Simulation summary

According to r²SCAN+rVV10, bulk Janus 2H-MoSSe has an elastic constant C44 of 17.91 GPa and a Poisson's ratio (Hill average) of 0.204.

At the PET-OMAD-S (machine-learned potential) level, Pd18Ta2Cd3Zn (I4mm) shows an elastic constant C44 of 83.07 GPa, a Poisson's ratio (Hill average) of 0.339, a longitudinal speed of sound in a polycrystal of 4.575 km/s, a transverse speed of sound in a polycrystal of 2.256 km/s and an elastic Debye temperature of 305.0 K.

At the PBEsol level, VW2O6 (P42/mnm) (remark: doubtful) shows an elastic constant C44 of 137.7 GPa, a Poisson's ratio (Hill average) of 0.301, a longitudinal speed of sound in a polycrystal of 7.067 km/s, a transverse speed of sound in a polycrystal of 3.769 km/s and an elastic Debye temperature of 571.1 K.

According to SevenNet-l3i5 (machine-learned potential), Ta2Pt2AlIn (P-4m2) has an elastic constant C44 of 19.77 GPa, a Poisson's ratio (Hill average) of 0.422, a longitudinal speed of sound in a polycrystal of 3.888 km/s, a transverse speed of sound in a polycrystal of 1.432 km/s and an elastic Debye temperature of 179.2 K.

According to PET-OMat-S (machine-learned potential), AlAg2Ti (P4/mmm) has an elastic constant C44 of 64.45 GPa, a Poisson's ratio (Hill average) of 0.366, a longitudinal speed of sound in a polycrystal of 4.473 km/s, a transverse speed of sound in a polycrystal of 2.059 km/s and an elastic Debye temperature of 268.9 K.

At the PET-OMat-S (machine-learned potential) level, Pd4NiPt5 (P4/mmm) shows an elastic constant C44 of 70.22 GPa, a Poisson's ratio (Hill average) of 0.380, a longitudinal speed of sound in a polycrystal of 4.134 km/s, a transverse speed of sound in a polycrystal of 1.818 km/s and an elastic Debye temperature of 248.0 K.

At the SevenNet-0 (machine-learned potential) level, CuCoCaSi2 (I-4m2) shows an elastic constant C44 of 44.16 GPa, a Poisson's ratio (Hill average) of 0.333, a longitudinal speed of sound in a polycrystal of 5.868 km/s, a transverse speed of sound in a polycrystal of 2.936 km/s and an elastic Debye temperature of 392.1 K.

According to PBEsol, HgGaSbSe (R3m) has an elastic constant C44 of 20.56 GPa, a Poisson's ratio (Hill average) of 0.303, a longitudinal speed of sound in a polycrystal of 3.450 km/s, a transverse speed of sound in a polycrystal of 1.834 km/s and an elastic Debye temperature of 199.3 K.

At the MACE-MPA-0 (machine-learned potential) level, Al2AgSe4 (P-42m) shows an elastic constant C44 of 16.36 GPa, a Poisson's ratio (Hill average) of 0.268, a longitudinal speed of sound in a polycrystal of 2.999 km/s, a transverse speed of sound in a polycrystal of 1.690 km/s and an elastic Debye temperature of 188.1 K.

According to MACE-MPA-0 (machine-learned potential), InAl3P3As (P3m1) (on the lattice of GaAl3P3As) has an elastic constant C44 of 29.78 GPa, a Poisson's ratio (Hill average) of 0.344, a longitudinal speed of sound in a polycrystal of 6.555 km/s, a transverse speed of sound in a polycrystal of 3.195 km/s and an elastic Debye temperature of 384.5 K.

At the PET-OMAD-S (machine-learned potential) level, CuSbN2 (I-42d) shows an elastic constant C44 of 49.19 GPa, a Poisson's ratio (Hill average) of 0.381, a longitudinal speed of sound in a polycrystal of 5.184 km/s, a transverse speed of sound in a polycrystal of 2.275 km/s and an elastic Debye temperature of 324.1 K.

At the MACE-MPA-0 (machine-learned potential) level, HfTaAl (P63/mmc) shows an elastic constant C44 of 56.66 GPa, a Poisson's ratio (Hill average) of 0.317, a longitudinal speed of sound in a polycrystal of 4.705 km/s, a transverse speed of sound in a polycrystal of 2.437 km/s and an elastic Debye temperature of 309.2 K.

At the MACE-MPA-0 (machine-learned potential) level, Au6TaSb (P4/mmm) shows an elastic constant C44 of 13.23 GPa, a Poisson's ratio (Hill average) of 0.444, a longitudinal speed of sound in a polycrystal of 2.903 km/s, a transverse speed of sound in a polycrystal of 0.923 km/s and an elastic Debye temperature of 117.2 K.

At the HSE06 level, ZnKRbSe (F-43m) shows an elastic constant C44 of 10.14 GPa, a Poisson's ratio (Hill average) of 0.267, a longitudinal speed of sound in a polycrystal of 2.869 km/s, a transverse speed of sound in a polycrystal of 1.618 km/s and an elastic Debye temperature of 166.1 K.

At the MACE-MPA-0 (machine-learned potential) level, HfCuIr2Co2Al2 (P-4m2) shows an elastic constant C44 of 108.8 GPa, a Poisson's ratio (Hill average) of 0.330, a longitudinal speed of sound in a polycrystal of 5.019 km/s, a transverse speed of sound in a polycrystal of 2.529 km/s and an elastic Debye temperature of 352.3 K.

According to PET-OMat-S (machine-learned potential), Ga4Cu3PdY2 (P-4m2) has an elastic constant C44 of 47.82 GPa, a Poisson's ratio (Hill average) of 0.339, a longitudinal speed of sound in a polycrystal of 4.396 km/s, a transverse speed of sound in a polycrystal of 2.167 km/s and an elastic Debye temperature of 279.1 K.

At the SevenNet-l3i5 (machine-learned potential) level, GaTlF6 (R-3) (lattice fixed to that of InGaF6) shows an elastic constant C44 of 42.70 GPa, a Poisson's ratio (Hill average) of 0.193, a longitudinal speed of sound in a polycrystal of 3.368 km/s, a transverse speed of sound in a polycrystal of 2.077 km/s and an elastic Debye temperature of 281.9 K.

According to rev-vdW-DF2, Bi2ZnTe (R3m) has an elastic constant C44 of 10.53 GPa and a Poisson's ratio (Hill average) of 0.305.

According to PET-MAD-S 1.6 (machine-learned potential), Hf10Si6C (P-31m) has an elastic constant C44 of 84.28 GPa, a Poisson's ratio (Hill average) of 0.223, a longitudinal speed of sound in a polycrystal of 4.816 km/s, a transverse speed of sound in a polycrystal of 2.876 km/s and an elastic Debye temperature of 366.8 K.

At the PET-OMAD-S (machine-learned potential) level, W2BaO6 (P-31m) shows an elastic constant C44 of 26.73 GPa, a Poisson's ratio (Hill average) of 0.375, a longitudinal speed of sound in a polycrystal of 3.900 km/s, a transverse speed of sound in a polycrystal of 1.746 km/s and an elastic Debye temperature of 236.9 K.

According to PET-OMat-S (machine-learned potential), Ni3Pd2CoFe6 (P4mm) has an elastic constant C44 of 110.3 GPa, a Poisson's ratio (Hill average) of 0.293, a longitudinal speed of sound in a polycrystal of 5.250 km/s, a transverse speed of sound in a polycrystal of 2.841 km/s and an elastic Debye temperature of 412.0 K.

According to PET-OMat-S (machine-learned potential), In2AgSn2Co3 (R3m) has an elastic constant C44 of 11.41 GPa, a Poisson's ratio (Hill average) of 0.378, a longitudinal speed of sound in a polycrystal of 3.227 km/s, a transverse speed of sound in a polycrystal of 1.427 km/s and an elastic Debye temperature of 184.9 K.

At the MACE-MPA-0 (machine-learned potential) level, Ti3CoPt2Si3 (P3m1) shows an elastic constant C44 of 14.77 GPa, a Poisson's ratio (Hill average) of 0.413, a longitudinal speed of sound in a polycrystal of 4.649 km/s, a transverse speed of sound in a polycrystal of 1.787 km/s and an elastic Debye temperature of 237.2 K.

At the PET-OMAD-S (machine-learned potential) level, Ti3Si5C8 (P3m1) shows an elastic constant C44 of 58.06 GPa, a Poisson's ratio (Hill average) of 0.286, a longitudinal speed of sound in a polycrystal of 9.452 km/s, a transverse speed of sound in a polycrystal of 5.174 km/s and an elastic Debye temperature of 765.1 K.

At the PET-OMat-S (machine-learned potential) level, Hg4CoY5 (P4/mmm) shows an elastic constant C44 of 26.85 GPa, a Poisson's ratio (Hill average) of 0.323, a longitudinal speed of sound in a polycrystal of 3.416 km/s, a transverse speed of sound in a polycrystal of 1.745 km/s and an elastic Debye temperature of 200.5 K.

At the PET-OMAD-S (machine-learned potential) level, Ta4V6GeSi (P-3m1) shows an elastic constant C44 of 81.77 GPa, a Poisson's ratio (Hill average) of 0.319, a longitudinal speed of sound in a polycrystal of 5.194 km/s, a transverse speed of sound in a polycrystal of 2.677 km/s and an elastic Debye temperature of 366.6 K.

At the MACE-MPA-0 (machine-learned potential) level, SnZr4C2Se (P-6m2) shows an elastic constant C44 of 94.41 GPa, a Poisson's ratio (Hill average) of 0.249, a longitudinal speed of sound in a polycrystal of 6.133 km/s, a transverse speed of sound in a polycrystal of 3.547 km/s and an elastic Debye temperature of 453.3 K.

At the PET-OMat-S (machine-learned potential) level, Hg3Mg4S6Se (R3m) shows an elastic constant C44 of 15.41 GPa, a Poisson's ratio (Hill average) of 0.346, a longitudinal speed of sound in a polycrystal of 4.032 km/s, a transverse speed of sound in a polycrystal of 1.955 km/s and an elastic Debye temperature of 222.9 K.

According to MACE-MPA-0 (machine-learned potential), SnPbMgSe3 (P3m1) (lattice fixed to that of MgPbSnS3) has an elastic constant C44 of 54.21 GPa, a Poisson's ratio (Hill average) of 0.349, a longitudinal speed of sound in a polycrystal of 4.106 km/s, a transverse speed of sound in a polycrystal of 1.980 km/s and an elastic Debye temperature of 231.7 K.

According to SevenNet-0+D3(BJ) (machine-learned potential), Zr2LaNaO6 (R3) has an elastic constant C44 of 57.64 GPa, a Poisson's ratio (Hill average) of 0.301, a longitudinal speed of sound in a polycrystal of 6.309 km/s, a transverse speed of sound in a polycrystal of 3.368 km/s and an elastic Debye temperature of 467.5 K.

According to vdW-DF3-opt1, CuIrSc2 (Fm-3m) has an elastic constant C44 of 63.85 GPa, a Poisson's ratio (Hill average) of 0.343, a longitudinal speed of sound in a polycrystal of 4.812 km/s, a transverse speed of sound in a polycrystal of 2.350 km/s and an elastic Debye temperature of 309.6 K.

At the PET-OMat-S (machine-learned potential) level, Sc3Ag3VSe8 (R-3m) shows an elastic constant C44 of 0.75 GPa and a Poisson's ratio (Hill average) of 0.429.